Simulation summary

At the learned potential, on a structure that it relaxed and DFT didn't level, the (0 0 1) face of TiCd intermetallic in P4/nmm shows an E_ads(H) from an ML potential on its own relaxed geometry without DFT relaxation of 0.27 eV, an E_ads of OH (MLIP energy and geometry, no DFT relaxation) of 0.02 eV and a MLIP adsorption energy of H relative to that of OH (MLIP-relaxed structure, no DFT relaxation) of 0.25 eV.
According to learned potential, on a structure that it relaxed and DFT didn't, the (2 1 3) face of tetragonal Nb₅Ge₃ (slab: large) has an E_ads(H) from an ML potential on its own relaxed geometry without DFT relaxation of -1.21 eV.
According to learned potential, on a structure that it relaxed and DFT didn't, the (0001) face of potassium iron oxide K₂Fe₄O₇ in P-31m (slab: large) has an E_ads(H) from an ML potential on its own relaxed geometry without DFT relaxation of -1.51 eV.
At the learned potential, on a structure that it relaxed and DFT didn't level, the (0001) face of Ti₅CuSn₃ intermetallic in P6₃/mcm (slab: large) shows an E_ads(H) from an ML potential on its own relaxed geometry without DFT relaxation of -0.785 eV.